Calculated properties

- O3 Sn2 Sr1 [Pcca, No. 54]: r2SCAN formation energy per atom -1.97 eV atom⁻¹
- As2 Fe1 O6 [P-31m, No. 162]: HSE06 computed bandgap 2.70 eV